DFT results

| crystal | symmetry | case | method | remark | result |
|---|---|---|---|---|---|
| ZnY2GeN4 | I-42m | - | vdW-DF2 | - | hole mass (harmonic mean over directions) 2.074 m_e; shear modulus (Hill average) 32.21 GPa; Young's modulus (Hill average) 87.14 GPa; elastic constant C11 130.1 GPa; elastic constant C12 80.86 GPa |
| C₆Cl₂N₄S₂ | P2₁/c, no. 14 | at 6 GPa | r²SCAN+SOC | - | hole mass (harmonic mean over directions) 2.396 m_e |
| Ge3Cl2Br4 | P-3m1 | +3.6% biaxial strain in the (0001) plane, other dimensions held | GLLB-SC | - | hole mass (harmonic mean over directions) 1.844 m_e |
| C₄H₄BI₃N₂ | P1̄, no. 2 | - | r²SCAN+D3(BJ) | doubtful | hole mass (harmonic mean over directions) 1.631 m_e |
| ScGeBiTe4 | - | sheet | DFT-LDA | - | hole mass (harmonic mean over directions) 0.420 m_e |
| lead niobium oxide Pb₃Nb₂O₈ | R3̄m, no. 166 | - | DFT (PBEsol) | - | hole mass (harmonic mean over directions) 0.867 m_e |
| hafnium oxide (HfO₂) | Pbcn, no. 60 | - | DFT (PBEsol) | doubtful | hole mass (harmonic mean over directions) 2.910 m_e |
| Sc2CF2 | R-3m | +2.25% shear strain between [11-20] and [0001] | GLLB-SC | doubtful | hole mass (harmonic mean over directions) 1.227 m_e |
| Mg₂Pb₃S₃Se₂ | Imm2, no. 44 | at 6 GPa | r2SCAN meta-GGA | - | hole mass (harmonic mean over directions) 0.238 m_e |
| MgZn4Se2Te3 | R3m | - | r2SCAN meta-GGA | - | hole mass (harmonic mean over directions) 0.301 m_e |
| C2H16Ga9N | P21 | - | rVV10 | doubtful | hole mass (harmonic mean over directions) 1.337 m_e |
| ordered Sn₀.₅Ge₀.₅Si₂N₄ | I4̄, no. 82 | - | BEEF-vdW | - | hole mass (harmonic mean over directions) 1.614 m_e; shear modulus (Hill average) 115.5 GPa; Young's modulus (Hill average) 293.4 GPa; elastic constant C11 324.8 GPa; elastic constant C12 162.0 GPa |
| C₄H₁₁NO₂Te | Pmn2₁, no. 31 | - | r²SCAN+D3(BJ) | doubtful: it relaxed to a cell whose proportions differ from the given one's by over 8% | hole mass (harmonic mean over directions) 1.550 m_e |
| Mg₂PN₃ | Cmc2₁, no. 36 | -1.2% biaxial strain in the (100) plane | SCAN | - | hole mass (harmonic mean over directions) 1.143 m_e |
| titanium cobalt phosphide TiCoP | F4̄3m, no. 216 | - | SCAN | doubtful | hole mass (harmonic mean over directions) 1.314 m_e |
| Se₇O₆F₃₀ | R3̄, no. 148 | - | rVV10 | doubtful | hole mass (harmonic mean over directions) 9.046 m_e |
| C46H54Si2 | P-1 | - | r²SCAN+D3(BJ) | doubtful: the cell isn't fully relaxed | hole mass (harmonic mean over directions) 2.289 m_e |
| C₄H₆N₆O₃ | C2/c, no. 15 | at 4 GPa | TASK | - | hole mass (harmonic mean over directions) 3.436 m_e |
| ordered CuIn₀.₅Al₀.₅O₂ | P2/m, no. 10 | at 1.5 GPa | DFT (PBEsol) | - | hole mass (harmonic mean over directions) 1.125 m_e |
| LuBiC₃N₆ | R3, no. 146 | -1% biaxial strain in the (0001) plane | HSE06 hybrid DFT | doubtful | hole mass (harmonic mean over directions) 2.375 m_e |
| C₆H₈Cl₆Cu₂N₄ | P1̄, no. 2 | - | rVV10 | not the ground state; doubtful: the gap is so narrow that the bands may be inverted | hole mass (harmonic mean over directions) 1.469 m_e |
| hafnium zirconium tin sulfide Hf₂ZrSnS₈ | P1, no. 1 | at 1 GPa | rev-vdW-DF2 | - | hole mass (harmonic mean over directions) 0.584 m_e |
| strontium tantalum chloride SrTaCl₇ | P2₁/m, no. 11 | - | DFT (PBEsol) | - | hole mass (harmonic mean over directions) 1.752 m_e |
| MgAlInSnO₆ | R3, no. 146 | - | r2SCAN meta-GGA | doubtful | hole mass (harmonic mean over directions) 1.748 m_e |